First-principles data

LaGaF6 (R-3); SevenNet-l3i5 (machine-learned potential) (remark: doubtful); formation energy per atom: -3.42 eV per atom
SrZnHgAl2 (Cmcm); HSE06 hybrid DFT; formation energy per atom: -0.32 eV per atom
P3Cl (Cmc2_1); rVV10 (remark: doubtful); formation energy per atom: 0.01 eV per atom
NaLaIn2Br6 (R3); PET-OMAD-S (machine-learned potential); formation energy per atom: -1.35 eV per atom
Zr2GeC (R-3m); DFT-LDA; formation energy per atom: -0.87 eV per atom
ordered BeSe0.25Te0.75 (P-4m2); DFT (PBEsol); formation energy per atom: -0.43 eV per atom
In4Se3 (R-3m); HSE06 hybrid DFT; formation energy per atom: -0.41 eV per atom
Ru3Ga (Fm-3m); r2SCAN-L; formation energy per atom: 0.06 eV per atom
ordered Ta1.5Nb0.5Mo (P4/mmm); PET-OMat-S (machine-learned potential); formation energy per atom: -0.12 eV per atom
Zn2CdTeO6 (R3); r2SCAN-L; formation energy per atom: -1.35 eV per atom
HgGaAlTe3Se (P1); SevenNet-l3i5+D3(BJ) (machine-learned potential); formation energy per atom: -0.36 eV per atom
GaNbO4 (Pnc2); r2SCAN+D3(BJ)-ATM; formation energy per atom: -2.57 eV per atom